| crystal | case | theory | remark | result |
|---|---|---|---|---|
| amorphous InGaZnO_x (In/Ga/Zn molar ratio 5/1/6) | In atom (bonded to 4 O and 1 H; to 4 O without the defect; 2.03 Å from the defect) at interstitial H (charge -1; as H on metal; nearest metals Zn at 1.7 Å, In at 2.0 Å, In at 2.6 Å, Zn at 3.0 Å and Ga at 3.1 Å) | r2SCAN meta-GGA | such values missed their lab check, which had only other elements; a learned potential made the glass; usually not the lowest form at this charge | ¹¹⁵In NQCC (C_Q) -393 MHz; quadrupolar asymmetry 0.44 |
| C2H2 adsorbed on Rh(211) | - | detailed balance with unit sticking on rev-vdW-DF2 | this method missed its lab check on binding energies | common logarithm of the desorption rate coefficient k_des in s⁻¹ at 200 °C -16.0; common logarithm of the desorption rate coefficient k_des in s⁻¹ at 300 °C -10.2; common logarithm of the desorption rate coefficient k_des in s⁻¹ at 400 °C -6.2 |
| Cl-covered Si0.75Ge0.25(001)-2×1, strained to the lattice of Si (−1.0%) | reaction SiH4(g) + Cl* → H* + SiH3Cl(g) (exchange with a surface group; the two bonds swap partners) at a surface Si atom, 2.36 nm² cell | RPBE//r²SCAN+rVV10 | not checked against measurements; one random arrangement of the alloy | forward reaction barrier from the adsorbed state 2.02 eV; ETS relative to separated reactants 2.09 eV; barrier for the back reaction of the adsorbed products 1.27 eV |
| SiClI2* ⟶ SiClI* + I* at the Ni-terminated (100) facet of δ-phase Ni2Si (lattice constants b < a < c) | - | harmonic transition-state theory on r²SCAN+rVV10//rev-vdW-DF2 | the same calculation in rev-vdW-DF2 missed its lab check on barriers; a bond is so stretched that an adsorbate may be little more than its pieces; the path may not begin at the reactant's pose; no saddle was found on the path | log10 of the forward rate constant in s⁻¹ at 200 °C 12.8; log10 of the forward rate constant in s⁻¹ at 300 °C 12.9; log10 of the forward rate constant in s⁻¹ at 400 °C 13.0 |
| perovskite polymorph of NdGaO3 | space group Pnma, zero stress, pseudocubic axes with a ≤ b ≤ c | DFT (PBEsol) | the same calculation in PBEsol on the r2SCAN+rVV10 structure missed its lab check | optical relative permittivity parallel to a 4.78; ε∞ along b 4.91; high-frequency dielectric constant along c 4.91 |
| one Li atom on free-standing monolayer 1H-MoTe2 with O in place of one Te of the upper face | - | r²SCAN+rVV10 | not checked against measurements | activation energy for passing through the sheet from above, starting from the landing site 2.78 eV; permeation barrier through the sheet from the lower side, relative to the adsorption site where the atom lands 2.13 eV |
| gas-phase dissociative ionization e⁻ + IrCp2 → IrCp + Cp⁺ + 2 e⁻ | - | PBE0-D3(BJ)//ωB97X-D3(BJ) | not checked against measurements | thermochemical threshold Eth(0 K) 12.81 eV |
| the gas-phase dissociation Ni(acac) → Ni + acac | acac: acetylacetonato | PBE0-D3(BJ)//ωB97X-D3(BJ) | not checked against measurements | bond dissociation energy at 0 K 3.90 eV |
| Pca2_1 ZrO2 (011) slab in vacuum (8 cation layers) | polar axis along c, 1 × (O → 2 Cl) per face per 38 Å² cell, face polarity as cut | r²SCAN+rVV10 | not checked against measurements | energy of the parent bulk crystal relative to the bulk monoclinic (P21/c) phase 34.8 meV per cation |
| a single Mo adatom on TiN(111), with a full layer of O in the places of the next N | - | r²SCAN+rVV10 | an idealized termination | shortest distance to an O atom at the transition state of the lowest-barrier hop 2.02 Å; Δz from the clean surface's topmost atom, at the saddle point of the hop with the lowest activation energy 1.35 Å; Bader charge at the saddle point of the lowest-barrier hop 1.32 e; absolute value of the Hirshfeld-projected spin moment on the adatom, easiest-hop TS 2.85 μB |
| MoOBr2(a) → MoBr2(a) + O(a) on the Mo(321) facet | - | RPBE//rev-vdW-DF2 | this method puts whole depositions too far uphill; a pose with a barely broken bond is lower | reaction energy relative to isolated adsorbed species, without coadsorbate interactions -0.72 eV |
| amorphous InGaZnO_x (In/Ga/Zn molar ratio 1/1/2) | interstitial H (charge 0; as H on metal; nearest metals Zn at 1.8 Å, Zn at 1.8 Å, Ga at 2.5 Å, Zn at 2.9 Å and Zn at 3.0 Å) | r2SCAN meta-GGA | not checked against measurements; a learned potential made the glass; the structure isn't a minimum in HSE06; this form is never the stable one in HSE06 | rms width of the whole ESR spectrum from In, Ga and H hyperfine coupling 14.1 mT; rms width of the whole ESR spectrum from In, Ga and H hyperfine coupling with the dominant nucleus omitted 2.6 mT; spin participation number divided by the number of atoms in the cell (N ≈ 160) 0.050 |